Calculated properties

[PET-MAD-S 1.6 (machine-learned potential)] TaNbC2 [Pmma], lead substitutional on niobium, 1 out of 8: energy of substitution = 7.1 eV
[DFT (PBE)] VMoN2 [P63/mmc], nickel substitutional on vanadium, 1 out of 8: energy of substitution = 4.4 eV